Calculated properties

With GGA-PBEsol, we obtain for Mg6Zn2Se5STe2 [Fmm2] an energy of mixing from Mg3ZnSe3Te and Mg3ZnS3Te in the Pmm2 structure of -0.720 meV/atom.